Simulation summary

transition-state theory on r2SCAN+rVV10 predicts that the reaction [C4H9S]* + AlCl3 → Cl* + [C4H9S]AlCl2* at a full inhibitor layer of butanethiol (bound by BuSH → C4H9S* + ½ H2; 6.1 per nm²), less one molecule per cell, on bare tungsten(110) (1.48 nm² cell, gas at 10 Pa) (remark: not checked against measurements; from a constrained structure, not a true saddle; other bonds change too; the reference layer relaxed to a lower form; the top may be a constrained point on the way into the layer; with estimated vibrations) has a log10 of the net rate per site in s⁻¹, ignoring competing reactions (150 °C) of -1.0, a log10 of the net rate per site in s⁻¹, ignoring competing reactions (250 °C) of -0.8 and a log10 of the net rate per site in s⁻¹, ignoring competing reactions (350 °C) of -0.9.

rev-vdW-DF2//r2SCAN+rVV10 predicts that the reaction Mo(CO)6 → Mo(CO)5* + CO* at a full inhibitor layer of butanethiol (bound by BuSH → C4H9S* + ½ H2; 5.6 per nm²) on bare TiN(100) surface (1.78 nm² cell) (remark: not checked against measurements; from a constrained structure, not a true saddle; its electronic state is in doubt; the reference layer relaxed to a lower form) has an activation barrier (from the adsorbed state) of 5.41 eV.

transition-state theory on HSE06-D3(BJ)//r2SCAN+rVV10 gives the reaction C7H5O2* + H* → PhCOOH at a full inhibitor layer of benzoic acid (bound by PhCOOH + OH* → C7H5O2* + H2O; 3.4 per nm²) on amorphous SiO$_{2}$ film surface with an areal OH density of 4.1/nm² (1.45 nm² cell) (remark: r2SCAN+rVV10 missed its lab check on layers' densities and losses; an unconfirmed saddle; one patch of a glass that a learned potential made; the loss may only thin the layer; the slab has a lower form; with estimated vibrations) a log10 of the net rate per site in s⁻¹, ignoring competing reactions (150 °C) of -2.2, a log10 of the net rate per site in s⁻¹, ignoring competing reactions (250 °C) of 1.8, a log10 of the net rate per site in s⁻¹, ignoring competing reactions (350 °C) of 4.4 and a log10 of the net rate per site in s⁻¹, ignoring competing reactions (450 °C) of 6.1.

transition-state theory on optB88-vdW//r2SCAN+rVV10 (no better than guessing on published processes) predicts that the initial uptake of tricarbonyl(trimethylenemethane)ruthenium with no inhibitor on (2×1)-reconstructed Si$_{0.5}$Ge$_{0.5}$(100) with every dimer atom capped by one H, versus a-SiO$_{2}$ bearing 4.1 OH nm⁻² (precursor at 10 Pa) (remark: r2SCAN+rVV10 missed its lab check on sticking probabilities; first steps on ideal surfaces, not a film's selectivity; one patch of a glass that a learned potential made; the limits are for a further step that takes 1 s or no time; the reference surface relaxed to a lower form; the slab has a lower form; this approach missed its lab check on selectivity; uptake on H-terminated SiGe is rough) has a lower limit of log10 of the uptake rate on H-terminated SiGe over that on SiO2 (250 °C) of -7.6, a lower limit of log10 of the uptake rate on H-terminated SiGe over that on SiO2 (350 °C) of -6.1, a upper limit of log10 of the uptake rate on H-terminated SiGe over that on SiO2 (250 °C) of -5.4 and a upper limit of log10 of the uptake rate on H-terminated SiGe over that on SiO2 (350 °C) of -2.1.

transition-state theory on optB88-vdW//r2SCAN+rVV10 predicts that the reaction TiI4 → TiI3* + I* at a full inhibitor layer of butanethiol (bound by BuSH → C4H9S* + ½ H2; 6.1 per nm²), less one molecule per cell, on bare Cu(111) (1.48 nm² cell, gas at 10 Pa) (remark: not checked against measurements; an inhibitor lifts off the surface, over an unknown barrier; from a constrained structure, not a true saddle; includes a rearrangement of the surface; other bonds change too; the inhibitors move aside, over an unknown barrier; the product can fall back, so it assumes a further step that takes 1 s; the top may be a constrained point on the way into the layer; with estimated vibrations) has a log10 of the net rate per site in s⁻¹, ignoring competing reactions (250 °C) of -11.8, a log10 of the net rate per site in s⁻¹, ignoring competing reactions (400 °C) of -11.5 and a log10 of the net rate per site in s⁻¹, ignoring competing reactions (550 °C) of -11.7.

transition-state theory on r2SCAN+rVV10 gives the reaction O-H* + ZnEt2 → O-ZnEt* + C2H6 (ZnEt2 = diethylzinc) at a full inhibitor layer of (dimethylamino)trimethylsilane (bound by SiMe3(NMe2) + H* → SiC3H9* + C2H7N; 2.5 per nm²) on amorphous HfO$_{2}$ film surface with an areal OH density of 6.7/nm² (1.19 nm² cell, gas at 10 Pa) (remark: not checked against measurements; one patch of a glass that a learned potential made; with estimated vibrations) a log10 of the net rate per site in s⁻¹, ignoring competing reactions (150 °C) of -0.4, a log10 of the net rate per site in s⁻¹, ignoring competing reactions (250 °C) of -0.7 and a log10 of the net rate per site in s⁻¹, ignoring competing reactions (350 °C) of -0.9.

transition-state theory on HSE06-D3(BJ)//r2SCAN+rVV10 gives the reaction PH2(tBu) → PH(tBu)* + H* (PH2(tBu) = (tert-butyl)phosphine) on dimerized Ge(100)-(2×1) surface saturated with one H atom per dimer atom (1.28 nm² cell, gas at 10 Pa) (remark: r2SCAN+rVV10 missed its lab check on sticking probabilities; the product can fall back, so it assumes a further step that takes 1 s) a log10 of the net rate per site in s⁻¹, ignoring competing reactions (150 °C) of -8.4, a log10 of the net rate per site in s⁻¹, ignoring competing reactions (250 °C) of -8.9, a log10 of the net rate per site in s⁻¹, ignoring competing reactions (350 °C) of -9.6 and a log10 of the net rate per site in s⁻¹, ignoring competing reactions (450 °C) of -10.1.

transition-state theory on r2SCAN+rVV10 gives the reaction [C4H9S]* + HfCl4 → Cl* + [C4H9S]HfCl3 at a full inhibitor layer of butanethiol (bound by BuSH → C4H9S* + ½ H2; 6.5 per nm²), less one molecule per cell, on bare NiAl(110) surface (0.92 nm² cell, gas at 10 Pa) (remark: not checked against measurements; a structure isn't fully relaxed; from a constrained structure, not a true saddle; the final products' energy is unknown; the reference layer relaxed to a lower form; the top may be a constrained point on the way into the layer; with estimated vibrations) a log10 of the net rate per site in s⁻¹, ignoring competing reactions (150 °C) of -36.8, a log10 of the net rate per site in s⁻¹, ignoring competing reactions (250 °C) of -29.7 and a log10 of the net rate per site in s⁻¹, ignoring competing reactions (350 °C) of -24.9.

rev-vdW-DF2//r2SCAN+rVV10 gives the reaction O-H* + MoO2(acac)2 → O-MoO2(acac)* + Hacac (MoO2(acac)2 = bis(acetylacetonato)dioxomolybdenum) on Cu2O(100) with 5.6 bridging OH per nm² (a model of copper's native oxide) (1.43 nm² cell) (remark: r2SCAN+rVV10 missed its lab check on barriers; a lower path may exist; crowded by its periodic images; the saddle covers only part of the step) an activation barrier (from the adsorbed state) of 0.59 eV and a transition-state energy (relative to the separated reactants) of -0.56 eV.

rev-vdW-DF2//r2SCAN+rVV10 gives the reaction CH3S* + H2O → MeSH + OH* at a full inhibitor layer of methanethiol (bound by MeSH → CH3S* + ½ H2; 6.3 per nm²) on bare ruthenium(0001) (1.57 nm² cell) (remark: r2SCAN+rVV10 missed its lab check on layers' densities and losses) a reaction energy (from the separated reactants to the adsorbed products) of 0.61 eV, a reaction energy (from the separated reactants to the separated products) of 1.64 eV, a reaction energy (from the separated reactants to the separated products, with the surface annealed) of 1.34 eV and a desorption energy of the gaseous product of 1.03 eV.

transition-state theory on rev-vdW-DF2//r2SCAN+rVV10 predicts that the reaction O-[C3H9Si]* + HfCl4 → O-HfCl3* + [C3H9Si]Cl at a full inhibitor layer of (dimethylamino)trimethylsilane (bound by SiMe3(NMe2) + H* → SiC3H9* + C2H7N; 3.3 per nm²), less one molecule per cell, on Si$_{0.5}$Ge$_{0.5}$(100) surface with each dimer's Si bearing OH and its Ge bearing H, on alternate sides of the dimer row (1.22 nm² cell, gas at 10 Pa) (remark: not checked against measurements; one random arrangement of the alloy; with estimated vibrations) has a log10 of the rate constant of the reaction from the adsorbed state in s⁻¹ (250 °C) of -7.8.

r2SCAN+rVV10 predicts that the reaction C6H17N2Si* → CH2* + C5H15N2Si* at a full inhibitor layer of bis(dimethylamino)dimethylsilane (bound by SiMe2(NMe2)2 → SiC6H17N2* + ½ H2; 2.0 per nm²) on bare molybdenum(110) (1.54 nm² cell) (remark: this method missed its lab check on layers' densities and losses) has an activation barrier of 0.24 eV.

RPBE//r2SCAN+rVV10 gives the reaction C3H9OSi* + H2O → C3H10OSi + OH* at a full inhibitor layer of (dimethylamino)trimethylsilane (bound by SiMe3(NMe2) + H* → SiC3H9* + C2H7N; 2.5 per nm²) on disordered RuO$_{2}$ on Ru(0001) with an OH density of 3.8 nm⁻² (ruthenium native-oxide model) (1.57 nm² cell) (remark: r2SCAN+rVV10 missed its lab check on layers' densities and losses; a structure isn't fully relaxed; its electronic state is in doubt; one patch of a glass that a learned potential made) a reaction energy (from the separated reactants to the adsorbed products) of 0.83 eV and a desorption energy of the gaseous product of -1.49 eV.

transition-state theory on r2SCAN+rVV10 predicts that the reaction SiPh(OMe)3 → SiPh(OMe)2* + OMe* (with one of the surface's OH pulled off it and onto the Si, so that the unit has no bond to the surface; SiPh(OMe)3 = trimethoxy(phenyl)silane) on amorphous Al$_{2}$O$_{3}$ film surface with an areal OH density of 7.2/nm² (2.22 nm² cell, gas at 10 Pa) (remark: this method missed its lab check on sticking probabilities; a higher saddle may lie on the way; a product has no bond to the surface, and might desorb; one patch of a glass that a learned potential made; the product can fall back, so it assumes a further step that takes 1 s; the slab has a lower form; with estimated vibrations) has a log10 of the net rate per site in s⁻¹, ignoring competing reactions (150 °C) of -5.4, a log10 of the net rate per site in s⁻¹, ignoring competing reactions (250 °C) of -6.3, a log10 of the net rate per site in s⁻¹, ignoring competing reactions (350 °C) of -8.0 and a log10 of the net rate per site in s⁻¹, ignoring competing reactions (450 °C) of -9.2.

rev-vdW-DF2//r2SCAN+rVV10 predicts that the reaction MoCl5 → MoCl4* + Cl* at a full inhibitor layer of butanal (bound by butanal + H* → C4H9O*; 3.0 per nm²), less one molecule per cell, on hydroxylated m-ZrO$_{2}$($\bar{1}$11) with 4.5 bridging OH/nm² (1.33 nm² cell) (remark: not checked against measurements; in the adsorbed product the ligand only bridges to the surface; other bonds change too) has a reaction energy (from the separated reactants to the adsorbed products) of -2.85 eV.

transition-state theory on r2SCAN+rVV10 predicts that the reaction Mo(PhEt)* + H2 → MoH(PhEt·H)* on amorphous WO3 with 4.1 OH per nm² (a model of tungsten's native oxide), carrying the product of Mo(PhEt)2 → Mo(PhEt)* + PhEt (1.46 nm² cell, gas at 10 Pa) (remark: not checked against measurements; a higher saddle may lie on the way; a lower path may exist; one patch of a glass that a learned potential made; the precursor's own reaction is doubtful; with estimated vibrations) has a log10 of the prefactor of the reaction from the adsorbed state in s⁻¹ (250 °C) of 12.6 and a log10 of the rate constant of the reaction from the adsorbed state in s⁻¹ (250 °C) of 5.7.